| compound | space group | system | functional | calculated band gap [eV] |
|---|---|---|---|---|
| ordered Mg<sub>0.25</sub>Zn<sub>0.5</sub>Hg<sub>0.25</sub>Se | Ama2, No. 40 | - | HSE | 1.81 |
| C2H10N2OTe3W | P21/c | - | MN12-SX | 1.93 |
| Ti<sub>8</sub>Fe<sub>6</sub>IrPt | I4/mmm, No. 139 | -2% biaxial strain parallel to (110) | HSE | 0.00 |
| RbYO<sub>2</sub> | R-3m, No. 166 | - | HSE06@PBE | 5.34 |
| SrSiVSbO<sub>8</sub> | P3, No. 143 | - | LC-ωPBE | 10.21 |
| ordered Cd<sub>0.25</sub>Zn<sub>0.5</sub>Hg<sub>0.25</sub>S | I-4, No. 82 | cell parameters taken from CdZn<sub>2</sub>HgSe<sub>4</sub> | r²SCAN | 1.05 |
| PbSnTe<sub>2</sub> | Amm2, No. 38 | - | v2-sregTM | 0.33 |
| PdZnC4N4 | P42/mcm | at 3 GPa | HSE | 5.36 |